- gas-phase electron–SF3 collision process yielding the SF2⁺ fragment ion, a neutral F atom and 2 free electrons: PBE0-D3(BJ)//ωB97X-D3(BJ) (remark: not checked against measurements) thermochemical threshold energy at 0 K 12.48 eV
- gas-phase dissociative electron attachment e⁻ + ZrMe → Zr + CH3⁻: B2GP-PLYP-D3(BJ)//ωB97X-D3(BJ) (remark: not checked against measurements; a ground state's spin is unsure; spin-contaminated; an atom's spin-orbit lowering may be too small) thermochemical threshold energy at 0 K 2.55 eV
- polar dissociation of an isolated AlH(SiH3) molecule to AlH⁺ and SiH3⁻ by electron impact: CCSD(T)//ωB97X-D3(BJ) (remark: not checked against measurements) thermochemical threshold energy at 0 K 8.41 eV
- gas-phase dissociative ionization e⁻ + InMe2(CH2Ph) → InMe2 + CH2Ph⁺ + 2 e⁻: PBE0-D3(BJ)//ωB97X-D3(BJ) (remark: not checked against measurements) thermochemical threshold energy at 0 K 9.41 eV
- gas-phase ion-pair formation e⁻ + Sn(OtBu) → Sn⁻ + OtBu⁺ (rearranged) + e⁻: CCSD(T)//ωB97X-D3(BJ) (remark: not checked against measurements) thermochemical threshold energy at 0 K 8.00 eV
- the gas-phase dissociative ionization e⁻ + ZrCl(OMe)2 → Zr(OMe)2⁺ + Cl + 2 e⁻: PBE0-D3(BJ)//ωB97X-D3(BJ) (remark: not checked against measurements) thermochemical threshold energy at 0 K 11.15 eV
- gas-phase DEA reaction C2HF + e⁻ → C2F⁻ + H, parent molecule: fluoroacetylene: PBE0-D3(BJ)//ωB97X-D3(BJ) (remark: not checked against measurements) thermochemical threshold energy at 0 K 2.55 eV
- gas-phase EI fragmentation ZnCl(O2CH) + e⁻ → [O2CH]⁺ (rearrangement ion) + ZnCl + 2e⁻: B2GP-PLYP-D3(BJ)//ωB97X-D3(BJ) (remark: not checked against measurements) thermochemical threshold energy at 0 K 11.88 eV
- the gas-phase dissociative electron attachment e⁻ + GaBr2I → GaBr2 + I⁻: ωB97M-V//ωB97X-D3(BJ) (remark: not checked against measurements) thermochemical threshold energy at 0 K -0.18 eV
- gas-phase electron–SiHCl3 collision process yielding the SiCl3⁺ fragment ion, a neutral H atom and 2 free electrons: ωB97M-V//ωB97X-D3(BJ) (remark: not checked against measurements) thermochemical threshold energy at 0 K 11.68 eV
- the gas-phase dissociative ionization e⁻ + SiMe2F2 → SiMeF2 + CH3⁺ + 2 e⁻: PBE0-D3(BJ)//ωB97X-D3(BJ) (remark: not checked against measurements) thermochemical threshold energy at 0 K 14.02 eV
- gas-phase dissociative ionization e⁻ + Hf(MeCp)Me → Hf(MeCp) + CH3⁺ + 2 e⁻: r²SCAN-D4//ωB97X-D3(BJ) (remark: not checked against measurements) thermochemical threshold energy at 0 K 13.13 eV
- gas-phase dissociative ionization e⁻ + RhMe(CO)2 → RhMe(CO)⁺ + CO + 2 e⁻: ωB97M-V//ωB97X-D3(BJ) (remark: not checked against measurements) thermochemical threshold energy at 0 K 9.05 eV
- polar dissociation of an isolated RhOCl2 molecule to RhOCl⁺ and Cl⁻ by electron impact: r²SCAN-D4//ωB97X-D3(BJ) (remark: not checked against measurements; a ground state's spin is unsure) thermochemical threshold energy at 0 K 9.41 eV
- gas-phase dissociative electron attachment e⁻ + HfCp2(OH) → HfCp(OH) + Cp⁻: PBE0-D3(BJ)//ωB97X-D3(BJ) (remark: not checked against measurements) thermochemical threshold energy at 0 K 2.64 eV
- Br⁺ fragment ion production via e⁻ + AlH2Br → AlH2 + Br⁺ + 2e⁻ in the gas phase: ωB97M-V//ωB97X-D3(BJ) (remark: not checked against measurements) thermochemical threshold energy at 0 K 16.14 eV